Simulation summary

Compound	System	Theory	Remark	Initial-state contribution to the Zn 1s binding energy shift from the average over Zn atoms in the defect-free film [eV]	Change in the atom's initial-state Zn 1s binding energy on introducing the defect [eV]
In-Ga-Zn oxide (amorphous, 2:2:1 metal atomic ratio)	Zn atom (bonded to 5 O; 2.63 Å from the defect) at interstitial H (charge +1; as a hydroxyl; nearest metals Zn at 2.5 Å, Zn at 2.6 Å, Ga at 2.7 Å, In at 2.7 Å and In at 2.9 Å)	r2SCAN	not checked against measurements; a learned potential made the glass; without the cell's charged background, about 0.2 eV higher per unit of positive charge; with the core hole its sign may differ	0.30	0.31
reduced-density amorphous InGaZnO4 (ρ = 5.53 g cm⁻³)	Zn atom (bonded to 4 O; 3.37 Å from the defect) at interstitial H (charge +1; as a hydroxyl; nearest metals Zn at 2.5 Å, Zn at 2.5 Å, In at 2.8 Å, Zn at 3.4 Å and In at 3.5 Å)	r2SCAN	not checked against measurements; a learned potential made the glass; without the cell's charged background, about 0.2 eV higher per unit of positive charge; with the core hole its sign may differ	0.61	0.09
In-Ga-Zn oxide (amorphous, 5:1:3 metal atomic ratio)	Zn atom (bonded to 4 O; 3.30 Å from the defect) at an O vacancy (charge +2; the missing O was bonded to 2 In and 2 Zn; nearest metals Zn at 2.3 Å, In at 2.6 Å, Zn at 2.8 Å, In at 2.8 Å and Ga at 3.1 Å)	r2SCAN	not checked against measurements; a learned potential made the glass; includes a lasting rearrangement of the glass; without the cell's charged background, about 0.2 eV higher per unit of positive charge; with the core hole its sign may differ	0.06	-0.59
In-Ga-Zn oxide (amorphous, 4:2:3 metal atomic ratio)	Zn atom (bonded to 5 O; to 4 O without the defect; 2.46 Å from the defect) at interstitial H (charge -1; as a hydroxyl; nearest metals Ga at 2.3 Å, Zn at 2.5 Å, Zn at 2.5 Å, Zn at 2.5 Å and Ga at 2.6 Å)	r2SCAN	not checked against measurements; a learned potential made the glass; it may ionize in a larger cell; metals trap two of the electrons, and in HSE06 such forms are almost never as stable as charge +1; without the cell's charged background, about 0.2 eV higher per unit of positive charge; with the core hole its sign may differ	0.00	-0.32
amorphous InZnO_x (In/Zn = 1/5)	Zn atom (bonded to 3 O; 2.37 Å from the defect) at interstitial H (charge +1; as a hydroxyl; nearest metals Zn at 2.4 Å, Zn at 2.4 Å, Zn at 2.4 Å, Zn at 2.5 Å and Zn at 2.5 Å)	r2SCAN	not checked against measurements; a learned potential made the glass; without the cell's charged background, about 0.2 eV higher per unit of positive charge; with the core hole its sign may differ	0.95	-0.08
amorphous InZnO_x (In/Zn = 1/3)	Zn atom (neighbours O at 1.87, 1.97, 2.07 and 2.20 Å; nearest metal Zn at 2.70 Å; 2.6 Å from the defect) at an O vacancy (charge +2; the missing O was bonded to 1 In and 3 Zn; nearest metals Zn at 1.7 Å, In at 2.0 Å, Zn at 2.6 Å, Zn at 3.1 Å and Zn at 3.2 Å)	r2SCAN	not checked against measurements; a learned potential made the glass; without the cell's charged background, about 0.2 eV higher per unit of positive charge; with the core hole its sign may differ	0.69	0.32
amorphous In-Ga-Zn oxide (In:Ga:Zn = 3:1:1)	Zn atom (bonded to 4 O; 2.66 Å from the defect) at an O vacancy (charge +2; the missing O was bonded to 1 In and 2 Ga; nearest metals Ga at 2.0 Å, In at 2.1 Å, Ga at 2.3 Å, Zn at 2.7 Å and In at 3.4 Å)	r2SCAN	not checked against measurements; a learned potential made the glass; without the cell's charged background, about 0.2 eV higher per unit of positive charge; with the core hole its sign may differ	-0.09	0.06
amorphous GaZnO_x (Ga/Zn = 2/1)	Zn atom (neighbours O at 1.93, 1.94, 1.98 and 2.06 Å; nearest metal Ga at 3.06 Å; 2.32 Å from the defect) at interstitial H (charge +1; as a hydroxyl; nearest metals Zn at 2.3 Å, Ga at 2.4 Å, Zn at 2.6 Å, Zn at 2.8 Å and Ga at 3.1 Å)	r2SCAN	not checked against measurements; a learned potential made the glass; without the cell's charged background, about 0.2 eV higher per unit of positive charge; with the core hole its sign may differ	0.42	0.65
In-Ga-Zn oxide (amorphous, 5:1:6 metal atomic ratio)	Zn atom (bonded to 4 O; 3.64 Å from the defect) at an O vacancy (charge +2; the missing O was bonded to 2 In and 2 Zn; nearest metals In at 2.2 Å, Zn at 2.2 Å, Zn at 2.2 Å, In at 2.3 Å and Zn at 3.6 Å)	r2SCAN	not checked against measurements; a learned potential made the glass; includes a lasting rearrangement of the glass; without the cell's charged background, about 0.2 eV higher per unit of positive charge; with the core hole its sign may differ	0.59	0.41
amorphous In-Zn oxide (In:Zn = 1:2)	Zn atom (bonded to 5 O; 2.98 Å from the defect) at interstitial H (charge +1; as a hydroxyl; nearest metals Zn at 2.5 Å, Zn at 2.6 Å, In at 2.6 Å, In at 2.6 Å and Zn at 2.8 Å)	r2SCAN	not checked against measurements; a learned potential made the glass; without the cell's charged background, about 0.2 eV higher per unit of positive charge; with the core hole its sign may differ	0.09	0.13
amorphous In-Ga-Zn oxide (In:Ga:Zn = 2:1:1)	Zn atom (bonded to 4 O; 3.98 Å from the defect) at an O vacancy (charge 0; the missing O was bonded to 4 In; nearest metals In at 1.7 Å, In at 1.9 Å, In at 2.4 Å, In at 2.7 Å and In at 3.6 Å)	r2SCAN	not checked against measurements; a learned potential made the glass; with the core hole its sign may differ	-0.45	0.04
In-Ga-Zn oxide (amorphous, 1:1:2 metal atomic ratio)	Zn atom (bonded to 4 O; 2.46 Å from the defect) at an O vacancy holding two H (charge +2; as one H on metal and a hydroxyl; the missing O was bonded to 2 In and 2 Zn; nearest metals In at 2.0 Å, Zn at 2.5 Å, In at 2.8 Å, Zn at 3.1 Å and Zn at 3.5 Å)	r2SCAN	not checked against measurements; a learned potential made the glass; without the cell's charged background, about 0.2 eV higher per unit of positive charge; with the core hole its sign may differ	0.03	0.10
In-Ga-Zn oxide (amorphous, 1:3:2 metal atomic ratio)	Zn atom (bonded to 4 O; 3.67 Å from the defect) at an O vacancy holding one H (charge -1; as H on metal; the missing O was bonded to 1 In and 2 Ga; nearest metals Ga at 1.5 Å, Ga at 1.7 Å, In at 2.7 Å, Zn at 3.1 Å and In at 3.5 Å)	r2SCAN	not checked against measurements; a learned potential made the glass; metals trap two of the electrons, and in HSE06 such forms are almost never as stable as charge +1; without the cell's charged background, about 0.2 eV higher per unit of positive charge; with the core hole its sign may differ	0.00	0.06
In-Ga-Zn oxide (amorphous, 1:3:6 metal atomic ratio)	Zn atom (bonded to 4 O; 3.62 Å from the defect) at interstitial H (charge -1; as H on metal; nearest metals Zn at 1.7 Å, In at 1.9 Å, Zn at 2.8 Å, Zn at 2.9 Å and Zn at 3.2 Å)	r2SCAN	not checked against measurements; a learned potential made the glass; usually not the lowest form at this charge; without the cell's charged background, about 0.2 eV higher per unit of positive charge; with the core hole its sign may differ	0.02	-0.05
amorphous GaZnO_x (Ga/Zn = 1/5)	Zn atom (bonded to 5 O; 3.35 Å from the defect) at an O vacancy holding one H (charge -1; as H on metal; the missing O was bonded to 1 Ga and 2 Zn; nearest metals Zn at 1.8 Å, Zn at 2.1 Å, Zn at 2.7 Å, Zn at 2.7 Å and Ga at 2.9 Å)	r2SCAN	not checked against measurements; a learned potential made the glass; metals trap two of the electrons, and in HSE06 such forms are almost never as stable as charge +1; without the cell's charged background, about 0.2 eV higher per unit of positive charge; with the core hole its sign may differ	-0.21	0.05
amorphous GaZnO_x (Ga/Zn = 1/2)	Zn atom (bonded to 4 O; 3.98 Å from the defect) at interstitial H (charge -1; as a hydroxyl; nearest metals Ga at 2.3 Å, Zn at 2.4 Å, Ga at 2.7 Å, Ga at 2.8 Å and Zn at 2.9 Å)	r2SCAN	not checked against measurements; a learned potential made the glass; metals trap two of the electrons, and in HSE06 such forms are almost never as stable as charge +1; without the cell's charged background, about 0.2 eV higher per unit of positive charge; with the core hole its sign may differ	-0.43	-0.03
In-Ga-Zn oxide (amorphous, 1:2:1 metal atomic ratio)	Zn atom (bonded to 5 O; 3.61 Å from the defect) at interstitial H (charge +1; as a hydroxyl; nearest metals Zn at 2.4 Å, Zn at 2.5 Å, Zn at 2.7 Å, Ga at 3.1 Å and Ga at 3.1 Å)	r2SCAN	not checked against measurements; a learned potential made the glass; without the cell's charged background, about 0.2 eV higher per unit of positive charge; with the core hole its sign may differ	-0.13	0.23
In-Ga-Zn oxide (amorphous, 1:1:4 metal atomic ratio)	Zn atom (bonded to 4 O; 2.47 Å from the defect) at an O vacancy (charge 0; the missing O was bonded to 1 In and 3 Zn; nearest metals Zn at 1.5 Å, Zn at 1.7 Å, In at 1.9 Å, Zn at 2.5 Å and Zn at 3.6 Å)	r2SCAN	not checked against measurements; a learned potential made the glass; with the core hole its sign may differ	0.16	0.37
amorphous InZnO_x (In/Zn = 1/1)	Zn atom (bonded to 4 O; 3.90 Å from the defect) at an O vacancy (charge +2; the missing O was bonded to 3 In; nearest metals In at 1.9 Å, In at 2.1 Å, In at 2.6 Å, Zn at 2.9 Å and Zn at 3.3 Å)	r2SCAN	not checked against measurements; a learned potential made the glass; without the cell's charged background, about 0.2 eV higher per unit of positive charge; with the core hole its sign may differ	0.13	0.20
amorphous In-Ga-Zn oxide (In:Ga:Zn = 2:1:2)	Zn atom (bonded to 4 O; 3.19 Å from the defect) at an O vacancy (charge +2; the missing O was bonded to 1 Ga and 3 Zn; nearest metals Ga at 2.1 Å, Zn at 2.2 Å, Zn at 2.3 Å, Zn at 2.7 Å and Zn at 3.2 Å)	r2SCAN	not checked against measurements; a learned potential made the glass; includes a lasting rearrangement of the glass; without the cell's charged background, about 0.2 eV higher per unit of positive charge; with the core hole its sign may differ	0.39	0.20